Formula & Space group & System & Method & Remark & Thermopower S with 1e+18 carriers/cm³ at 900 K [μV K⁻¹] & Thermopower S with 1e+19 carriers/cm³ at 900 K [μV K⁻¹] & Thermopower S with 1e+20 carriers/cm³ at 900 K [μV K⁻¹] & Thermopower S with 1e+21 carriers/cm³ at 900 K [μV K⁻¹] \\
\hline
ordered Ba1.5Sr0.5ZnWO6 & R3m & holes in the valence band & r2SCAN + SOC & - & 829 & 631 & 433 & 236 \\
layered perovskite Li2La2Ti3O10 & - & electron transport & r2SCAN + SOC & - & -594 & -396 & -206 & -86 \\
Ba3Ge2N2 & P21/m & electrons & r2SCAN + SOC & The undoped crystal's own electrons and holes change the coefficient by 10 μV/K or more up to 10²¹ per cm³ at 300 K, up to 10²¹ at 600 K and up to 10²¹ at 900 K, and the second set's often at heavier doping and lower temperature too. Those values hang on the overlap, and on giving electrons and holes the same relaxation time. r2SCAN can close a real gap. HSE06 gives these bands no gap & -22 & -21 & -21 & -13 \\
B1 LaP & - & electron transport & r2SCAN + SOC & The undoped crystal's own electrons and holes change the coefficient by 10 μV/K or more up to 10¹⁹ per cm³ at 300 K, up to 10¹⁹ at 600 K and up to 10²⁰ at 900 K, and the second set's often at heavier doping and lower temperature too. Those values hang on the gap, and on giving electrons and holes the same relaxation time. r2SCAN usually makes a gap too narrow. HSE06 gives these bands a gap of 0.07 eV & -37 & -50 & -121 & -66 \\
B1 RbCl & - & holes in the valence band & HSE06 + SOC & - & 902 & 704 & 505 & 309 \\
magnesium zinc fluoride (Mg2ZnF6) & Pnnm & holes in the valence band & r2SCAN + SOC & The holes are so heavy that they may hop rather than move in bands, which the calculation assumes & 850 & 651 & 452 & 251 \\
tetragonal CsAuCl3 perovskite & I4/mmm & holes in the valence band & r2SCAN + SOC & The undoped crystal's own electrons and holes change the coefficient by 10 μV/K or more up to 10¹⁸ per cm³ at 600 K and up to 10¹⁹ at 900 K, and the second set's often at heavier doping and lower temperature too. Those values, of which some even have their sign reversed, hang on the gap, and on giving electrons and holes the same relaxation time. r2SCAN usually makes a gap too narrow. HSE06 gives these bands a gap of 0.94 eV & -8 & 214 & 250 & 87 \\
beta′-As2Te3 & - & holes in the valence band & HSE06 & - & -28 & 378 & 293 & 131 \\
monoclinic SrNb2O6 & - & holes in the valence band & HSE06 + SOC & The holes are so heavy that they may hop rather than move in bands, which the calculation assumes & 853 & 655 & 456 & 257 \\
rubidium cadmium chloride (Rb2CdCl4) & I4/mmm & holes in the valence band & r2SCAN + SOC & - & 806 & 607 & 409 & 212 \\
bismuth indium selenide (BiInSe2) & C2/m & holes in the valence band & HSE06 + SOC & - & 27 & 29 & 46 & 21 \\
Ba3Bi2TeO9 & P-3c1 & holes in the valence band & HSE06 + SOC & - & 722 & 523 & 325 & 127 \\